Computed values

According to ωB97M-V//ωB97X-D3(BJ), electron-impact cracking of BiH3 gas to BiH2⁺ + H + 2e⁻ (remark: not checked against measurements) has a reaction threshold energy from thermochemistry at 0 K of 10.64 eV.

According to LAK + Boltzmann transport with a constant mean free path, Sn3GaHf5 in P6_3/mcm (r2SCAN structure) (remark: not checked against measurements) has a transverse orbital magnetoresistance ratio averaged over three axes for field times mean free path of 100 T nm of 4.1 %, a transverse orbital magnetoresistance ratio averaged over three axes for field times mean free path of 1000 T nm of 77 %, a three-axis-averaged longitudinal orbital magnetoresistance at Bλ = 100 T·nm of 1.5 % and a three-axis-averaged longitudinal orbital magnetoresistance at Bλ = 1000 T·nm of 20 %.

According to rev-vdW-DF2 on r²SCAN+rVV10 geometries, one Ne atom in densified SiO2 glass (at one cell's bottleneck, in a ring of 7 Si and 7 O atoms, centred 2.06 Å from the nearest atom of the undisturbed glass, closest contact Ne to O 2.30 Å) (remark: not checked against measurements; the glass is a bond-switching model) has an overall permeation barrier along the optimal minimum-energy path (MEP) through the glass, referenced to the isolated gas species of 1.04 eV and a diffusion barrier (highest point on the lowest-barrier path through the glass, relative to the lowest-energy site) of 1.08 eV.

According to HSE06 on r²SCAN geometries, an O atom (bonded to 2 In and 1 Zn; 3.54 Å from the defect) at interstitial H (charge -1; as a hydroxyl; nearest metals Ga at 2.6 Å, Ga at 2.7 Å, Zn at 2.8 Å, In at 2.9 Å and In at 3.0 Å) in InGaZnO4 (amorphous, low density, 5.53 g/cm³) (remark: such values missed their lab check; a learned potential made the glass; metals trap two of the electrons, and in HSE06 such forms are almost never as stable as charge +1; includes a lasting rearrangement of the glass) has a ¹⁷O quadrupolar coupling constant C_Q of 3.79 MHz.

According to rev-vdW-DF2, an ordered monolayer of the alkene C8H8 (Si-H* + R-CH=CH2 → Si-CH2CH2R*, R = phenyl) on 2×1 reconstruction of Si(100) with one H at each end of every dimer (3.38 molecules per nm², 2 per cell) (remark: this kind of calculation missed its lab check) has a film thickness from the topmost atom of the uncoated substrate to the topmost atom of the monolayer, ignoring hydrogen of 6.7 Å.

At the r²SCAN on HSE06 geometries level, Cu on Ti's site in tetragonal SrTiO3 in I4/mcm (charge -1, spin 1, about C1 symmetry, nucleus: O with 2 Ti at 1.97 Å and 2 Sr at 2.67 to 2.73 Å, 5.84 Å from the atom with the most spin) (remark: some of the distortion may be the host's own; in a test radical the isotropic part was over 25% off the all-electron value) shows an a_iso(¹⁷O) of -2.69 MHz and an anisotropic part b of the ¹⁷O hyperfine interaction (A∥ = a_iso + 2b) of -0.94 MHz.

At the r²SCAN with a full core hole level, an O atom (of a hydroxyl; neighbours Zn at 2.11 Å (which has 4 O), In at 2.28 Å (5 O), In at 2.48 Å (5 O); H at 0.982 Å; 0.98 Å from the defect) at interstitial H (charge +1; as a hydroxyl; nearest metals In at 2.5 Å, Zn at 2.7 Å, In at 2.8 Å, Ga at 2.9 Å and In at 3.1 Å) in amorphous In-Ga-Zn-O (In:Ga:Zn = 2:1:2) (remark: such values missed their lab check; a learned potential made the glass) shows a chemical shift of the O K absorption edge onset vs. the same atom with the defect absent of 1.63 eV and an O K-edge absorption centroid shift relative to the same atom without the defect of 0.88 eV.

At the HSE06+D3(BJ)//r²SCAN+rVV10 level, a single W adatom on bare bixbyite In2O3(111) (including any reaction with the surface) (remark: the same calculation in r2SCAN+rVV10 missed its lab check; it reacts with the surface, and a lower structure may well be missing) shows an Eb = E_slab + E_atom − E_slab+atom of 6.65 eV.

According to LDA, polar orthorhombic Hf0.5Zr0.5O2 (space group 29) with cation-site La at 6.25% and compensating O vacancies on 1.56% of the O sublattice ((111) film at +3% biaxial strain, one quasi-random Hf15Zr15La2O63 cell, uniform polarization reversal with oxygen crossing the cation planes, through Pbcm) (remark: the same calculation in r2SCAN+rVV10 missed its lab check; real films switch at far lower fields) has an intrinsic Ec from the steepest slope of the path (forward) of 19.7 MV/cm and an Ec,int from the path's maximum slope, backward direction of 18.4 MV/cm.

At the r²SCAN+rVV10 level, the etch step (*N)3SiF + HF(g) + NH3(g) → (*N)2SiF2 + *NH + NH3(g) (HF breaking the Si-N back bond, with NH3 as the proton's relay) on amorphous Si3N4 functionalized with NH2 (4.3/nm²) and NH (4.3/nm²) (at the Si that starts bonded to F at 1.61, N at 1.74, N at 1.74 and N at 1.75 Å, whose 1.74 Å bond breaks, 1.16 nm² cell) (remark: its edge-sharing tetrahedra may be unusually reactive; one patch of a glass that a learned potential made; one site of one small amorphous model; the surface is metastable, as it has a lower form) shows a theoretical electronic gap of the thin product slab (surface states included, no gas-phase products present) of 4.03 eV.

According to optB88-vdW//rev-vdW-DF2, Ir(CH2CHCH2)(ads) → Ir(CH2CCH2)(ads) + H(ads) on the Ir(111) surface (remark: the same calculation in rev-vdW-DF2 missed its lab check) has a forward barrier Ea,fwd, referenced to the adsorbed reactant of 1.07 eV.

According to PBEsol on r²SCAN geometries, Os on Ru's site at the coherent twin boundary on (10-12) in Ru in P63/mmc (remark: not checked against measurements) has a ΔE_seg (smaller-volume site in the fault plane, negative = segregation favored) of 0.028 eV.

At the LAK with a full core hole on r²SCAN geometries level, an O atom (neighbours Zn at 1.97 Å (which has 4 O), In at 2.13 Å (5 O), In at 2.22 Å (4 O), In at 2.35 Å (6 O); 2.66 Å from the defect) at an O vacancy (charge 0; the missing O was bonded to 3 In and 1 Ga; nearest metals In at 2.0 Å, In at 2.1 Å, In at 2.3 Å, Ga at 2.6 Å and In at 3.5 Å) in amorphous In-Ga-Zn-O (In:Ga:Zn = 5:1:3) (1 eV broadening, energy scale calibrated to ZnO's measured peak) (remark: not checked against measurements; a learned potential made the glass; it may ionize in a larger cell) shows an O K-edge XANES peak height (absolute cross section, peak 1 of 2) of 0.90 Mb and a cross section at the 2nd of 2 maxima in the O K-edge NEXAFS of 0.87 Mb.

According to PBEsol ΔSCF on r²SCAN+rVV10 geometries, an N atom (bonded to 2 C and Si, and to Hf of the surface) of intact adsorbed SiMe2(NMe2)2 on amorphous HfO2 with 6.7 OH per nm² (coverage 0.84 per nm²) (remark: its lab check passed, but had no case like this; one small patch, and a learned potential made the glass) has a N 1s BE (vs. E_vac of the adsorbate-free surface, one-point calibration to experiment) of 403.37 eV.

According to RPBE//rev-vdW-DF2, the surface reaction Al(N(CH3)2)F(ads) → AlF(ads) + N(CH3)2(ads) on aluminum-terminated Al3Ta(110) (remark: this method puts whole depositions too far uphill) has a reaction energy relative to isolated adsorbed species, without coadsorbate interactions of 0.50 eV.

At the HSE06 (partly with r²SCAN force constants) + T-matrix and Boltzmann transport level, Ni on Ga's site in β-Ga2O3 in C2/m (octahedral Ga site, charge -1, 2 unpaired electrons, no free-carrier scattering, 1e20 defects/cm³, averaged over directions) (remark: the same calculation in r2SCAN missed its lab check on dopants that give free carriers; the defect's scattering is probably a little low; leaves out scattering by the defect's spin or reorientation; probably a little high, from the phonon mesh) shows a decrease in the lattice contribution to the thermal conductivity at 300 K of 2.4 % and a defect contribution to the thermal resistivity at 300 K of 1.5 m K/kW.

At the PBEsol on rescaled r²SCAN geometries (VASP) level, S on Si's site at the stacking fault (4,1) on (0001) in SiC in P63mc (4H polytype, Zhdanov numbers counted towards the Si face, charge 0, relative to its cubic site in the bulk) (remark: not checked against measurements; a lower structure may be missing) shows a segregation energy in a cubic-stacked layer 0.3 Å from the fault centre towards the cation face of -0.126 eV and an E_site (cubic stacking, 2.2 Å from the fault midplane toward the anion face) of -0.084 eV.

According to CCSD(T)//ωB97X-D3(BJ), the gas-phase ion-pair formation e⁻ + BCl2(NMe3) → BCl(NMe3)⁺ + Cl⁻ + e⁻ (remark: not checked against measurements) has a reaction threshold energy from thermochemistry at 0 K of 6.84 eV.

According to PBEsol + Landauer transport, the Σ3 (11-1)/(-1-15)[1-10] asymmetric tilt grain boundary in fcc Au (remark: the same calculation in r2SCAN missed its lab check; a lower structure may exist) has an AR of 0.250 fΩ m², a mean electron reflection probability for incidence from the (11-1) grain of 16.0 %, a mean electron reflection probability for incidence from the (-1-15) grain of 19.4 % and an areal Landauer conductance of 0.7069 ×10¹⁵ S/m².

According to RPBE//rev-vdW-DF2, Ti(CH3)Cl2/γ-TiAl(110) (Al-terminated) (remark: the same calculation in rev-vdW-DF2 missed its lab check; may include the slab's own magnetism) has a ΔE_form (ref. Ti(s), CH4(g), HCl(g), H2(g)) of -2.59 eV.

According to r2SCAN, O interstitial in amorphous In-Ga-O (In:Ga = 1:5) (at a site where it rests at charge 0 as a peroxide ion, with O bonded to Ga at 1.96 Å, Ga at 1.98 Å, and O bonded to In at 2.06 Å, In at 2.26 Å) (remark: a learned potential made the glass; not checked against measurements, and a related check on crystals missed; a single hole may be bound too weakly; one site in one model) has a transition level ε(-/0) measured down from the CBM of 1.01 eV, a transition level ε(2-/-) measured down from the CBM of 1.38 eV, a transition level ε(-/0) measured from the VBM of 0.91 eV and a transition level ε(2-/-) measured from the VBM of 0.54 eV.

According to LAK on r²SCAN geometries, InGaZnO4 (space group R3m) doped with 1.4×10²¹ cm⁻³ Ce on 11.1% of the Ga sites (crystal with Ga and Zn in separate layers, periodic array of neutral dopants, at the undoped r2SCAN lattice, no spin-orbit coupling) (remark: not checked against measurements; dopant states pin the Fermi level, so the carrier count is an estimate) has a mean energy of the minority-spin Ce f level in the conduction band (above the valence band edge) of 4.56 eV, a bottom of the minority-spin Ce f level in the conduction band (above the valence band edge) of 4.22 eV, a top of the minority-spin Ce f level in the conduction band (above the valence band edge) of 5.10 eV, a filling of the minority-spin Ce f level in the conduction band of 0.0 % and a share on Ce of the minority-spin Ce f level in the conduction band of 87 %.

At the scalar-relativistic PBE0 level, an isolated pair of neutral Li and Ta atoms (lowest electronic state found, head-on collision, by centre-of-mass energy) (remark: not checked against measurements; lacks spin-orbit coupling, which matters here) shows a r_min(E = 1 eV) of 1.810 Å, a r_min(E = 3 eV) of 1.595 Å, a r_min(E = 10 eV) of 1.248 Å, a r_min(E = 30 eV) of 0.999 Å and a r_min(E = 100 eV) of 0.741 Å.

According to HSE06, a C substitutional on Ti (C_Ti) in tetragonal perovskite TiBaO3 (with the pure elements as reservoirs) (remark: the perfect host is probably unstable at 0 K; a hybrid suits this metal reservoir poorly; not checked against measurements) has a defect formation enthalpy with the Fermi energy at midgap of 6.46 eV, a most stable charge state with the Fermi level at midgap of 0.00 e and a formation energy (charge 0, Fermi level at VBM) of 6.46 eV.

According to r²SCAN+rVV10, polar orthorhombic Hf0.5Zr0.5O2 whose cation sites are 6.25% La and 6.25% Al, with 3.12% of the O sites vacant to compensate (stress-free, one quasi-random Hf14Zr14La2Al2O62 cell, uniform polarization reversal with the polar and spacer layers swapping roles) (remark: not checked against measurements; the polar phase is strongly distorted; includes an atom's hop to another site) has an activation barrier for ferroelectric switching of 14.5 meV per formula unit, a ΔE between final and initial polarization states, E_final − E_initial, with dopants kept on their original sites of 2.0 meV per formula unit and a Ps along c (ΔP/2) of 40.8 μC/cm².

According to rev-vdW-DF2, the reaction OH* → H* + O* on Mo(321) (remark: not checked against measurements) has a reaction energy relative to isolated adsorbed species, without coadsorbate interactions of -0.78 eV.

According to r²SCAN+rVV10, non-polar orthorhombic (Pbcn) HfO2 with Al on 6.25% of the cation sites and compensating vacancies on 1.56% of the O sites, with the dopants filling adjacent cation planes in turn, normal to the polar phase's b axis (stress-free, Hf30Al2O63 cell) (remark: not checked against measurements) has a ΔE vs. Pca2_1 of 45.6 meV per formula unit.

At the a collision-limit estimate on CCSD(T)//PBE0-D3(BJ) level, the gas-phase reaction ZnCl2(AsH3) → ZnCl2 + AsH3 (remark: not checked against measurements) shows an upper-bound log10 k(p→∞) at 200 °C, with k in s⁻¹ of 11.8, an upper-bound log10 k(p→∞) at 300 °C, with k in s⁻¹ of 12.4 and an upper-bound log10 k(p→∞) at 400 °C, with k in s⁻¹ of 12.8.

According to RPBE//rev-vdW-DF2, surface-bound TaH on silicon-terminated TaSi2(10-12) (remark: the same calculation in rev-vdW-DF2 missed its lab check; the surface itself rearranges) has a ΔEf vs. Ta(s) and H2(g) of 0.41 eV.

According to optB88-vdW//rev-vdW-DF2, SiH3(ads) → SiH2(ads) + H(ads) on the W(110) surface (remark: not checked against measurements) has a reaction energy relative to isolated adsorbed species, without coadsorbate interactions of -0.35 eV.

At the r2SCAN level, CsCl-structure NiAl(110) / 7-plane Ta-terminated rock-salt TaN(111) / CsCl-structure NiAl(110) (listed from the bottom up, matched at 8:11:8 surface cells, strained by up to 2.4%, each crystal's close-packed rows turned from the last one's by 8° then 8°) (remark: this method missed its lab check; an idealized interface) shows a work of adhesion at the upper TaN/NiAl interface of 4.04 J m-2.

At the r2SCAN level, an In atom (bonded to 5 O; 3.22 Å from the defect) at interstitial H (charge +1; as a hydroxyl; nearest metals In at 2.6 Å, In at 2.7 Å, Zn at 2.9 Å, In at 3.2 Å and In at 3.3 Å) in amorphous In-Ga-Zn-O (In:Ga:Zn = 4:2:3) (remark: such values missed their lab check, which had only other elements; a learned potential made the glass) shows a ¹¹⁵In quadrupolar coupling constant C_Q of 276 MHz and an asymmetry ηQ of the quadrupole coupling tensor of 0.65.